Simulation summary

amorphous Si47H35N18 at 2.247 g/cm³ by r2SCAN with HSE06's shift (remark: a learned potential made the glass; this method failed a lab check: refractive index) -> refractive index at 633 nm 2.894
a-SiC0.887 (ρ = 2.670 g/cm³) by r2SCAN with HSE06's shift (remark: a learned potential made the glass; this method failed a lab check: refractive index) -> refractive index at 633 nm 3.067
amorphous Ga50Mg30In20 oxide by r2SCAN with HSE06's shift (remark: a learned potential made the glass) -> refractive index at 633 nm 1.884
a-Si–La–Mg–K–O (27 at.% Si, 4 at.% La, 2.9 at.% Mg, 2.2 at.% K and 64 at.% O) by r2SCAN with HSE06's shift (remark: a learned potential made the glass) -> refractive index at 633 nm 1.576
a-SiN:H (52 at.% Si, 7 at.% N and 41 at.% H, ρ = 1.725 g/cm³) by r2SCAN with HSE06's shift (remark: a learned potential made the glass; this method failed a lab check: refractive index) -> refractive index at 633 nm 2.890
a-SiC0.46N0.127 (ρ = 2.668 g/cm³) by r2SCAN with HSE06's shift (remark: a learned potential made the glass; this method failed a lab check: refractive index) -> refractive index at 633 nm 3.345
amorphous In48Al28Mg12Sn12 oxide by r2SCAN with HSE06's shift (remark: a learned potential made the glass) -> refractive index at 633 nm 1.934
a-Zn–Sn–Ga–O (23.5 at.% Zn, 10.2 at.% Sn, 9 at.% Ga and 57.4 at.% O) by r2SCAN with HSE06's shift (remark: a learned potential made the glass) -> refractive index at 633 nm 2.022
amorphous In41Sn34Ga25 oxide by r2SCAN with HSE06's shift (remark: a learned potential made the glass) -> refractive index at 633 nm 2.065
a-In–Si–O (32.6 at.% In, 6.2 at.% Si and 61.2 at.% O) by r2SCAN with HSE06's shift (remark: a learned potential made the glass) -> refractive index at 633 nm 2.015
amorphous Si57La37Y6 oxynitride with 38% N by r2SCAN with HSE06's shift (remark: a learned potential made the glass) -> refractive index at 633 nm 1.983
amorphous Zn75Sn18Ga7 oxide by r2SCAN with HSE06's shift (remark: a learned potential made the glass) -> refractive index at 633 nm 2.063